DFT-PBEsol run on monoclinic Al2GaYN4 [C2/m], +1% [100] uniaxial strain finished: conduction-band effective mass = 0.44 m0
DFT-PBE run on orthorhombic SnHfO4 [Cmmm], pressurized to 5 GPa finished: calculated electronic band gap = 2.6 eV
DFT-PBE run on trigonal Ga2BAs3 [P3m1], +1% (0001) biaxial strain finished: a = 3.902 Å, cell length c = 9.521 Å, density ρ = 4.961 g/cm^3, average nearest-neighbor distance = 2.301 Å, shortest center-to-vertex distance in the As coordination polyhedron = 2.080 Å, distance from arsenic to the furthest atom in its first coordination sphere = 2.489 Å
DFT-PBE run on Pt3Sb2Se2 [I213] finished: density ρ = 10.78 g/cm^3, average nearest-neighbor distance = 2.548 Å, a = 8.472 Å, ⟨d⟩ from the Sb site to its 6 NNs = 2.906 Å